| compound | space group | system | functional | remark | result |
|---|---|---|---|---|---|
| C5 Ta1 Ti5 | P1̄ | - | DFT-LDA | - | mean density of states in a window of roughly ±0.4 eV centred on E_F 0.367 states/eV per atom |
| Ag6 O6 Te1 | R3̄ | neutral vacancy on the Ag sublattice, 26 atoms per supercell | HSE06 hybrid DFT | doubtful: the moment doesn't fit the electron count, so bands are partly filled on this k-mesh | computed largest eigenvalue gap in the neighborhood of the Fermi level 1.069 eV; computed HOMO-LUMO gap 0.000 eV; total spin magnetic moment of the cell 0.510 μB; maximum local spin moment 0.085 μB |
| TiRhPtZn | I-4m2 | (100) surface, 8.0 Å film | r2SCAN+SOC | - | mean density of states in a window of roughly ±0.2 eV centred on E_F 0.697 states/eV per atom |
| N5 Ti4 | I4/m | W atom occupying a Ti lattice site, 1 in every 16 substituted | r2SCAN+SOC | doubtful: it includes the strain energy of another functional's geometry | substitution energy 2.66 eV |